OFR2 run on TiSiP (P4/nmm), +0.5% uniaxial strain along [110] finished: density of states N(E) averaged over approximately E_F ± 0.2 eV = 0.354 states/eV per atom
r2SCAN run on trigonal MgZn5Se2Te4 (P3m1), +1.5% [1-100] uniaxial strain finished: atomic volume = 27.5 Å³/atom
PBEsol run on orthorhombic Sc3RhIr2Ge3 (Amm2), lattice fixed to that of Sc3RhCo2Ge3 finished: computed VBM–CBM gap = 0.00 eV
r²SCAN+rVV10 run on triclinic C14H12Ag2F6N4O4 (P-1) finished: computed E_g (direct) = 3.077 eV
MACE-MPA-0 (machine-learned potential) run on tetragonal Ti4Mn3Fe (I4/mmm), 50% unlike-species pairs, I4/mmm ordering finished: E_f = -0.34 eV atom⁻¹
r2SCAN run on tetragonal CdZn4O5 (I4/mmm) finished: E_f = -1.44 eV atom⁻¹
MACE-MPA-0 (machine-learned potential) run on tetragonal OsNi12Ga3 (P4/mmm) finished: lowest zone-center optical phonon frequency (negative if imaginary) = 67.74 cm⁻¹
TM run on trigonal In2Sn7 (P-31m), (0001) plane strained biaxially by +1% finished: density of states N(E) averaged over approximately E_F ± 0.2 eV = 0.465 states/eV per atom